Simulation summary

crystal & system & theory & remark & Al 2p3/2 binding energy shift relative to the substrate peak [eV] & initial-state Al 2p3/2 chemical shift referenced to the substrate signal [eV] & Al 2p3/2 final-state shift vs. the substrate line [eV] \\
\hline
OH-terminated amorphous Al$_{2}$O$_{3}$ (7.2 OH nm⁻²) & surface Al atom (bonded to 5 O; 1.4 Å below the surface's top heavy atom) & r2SCAN ΔSCF on r2SCAN+rVV10 geometries & one small patch, and a learned potential made the glass; the surface is metastable, as it has a lower form & 0.20 & -0.23 & 0.43 \\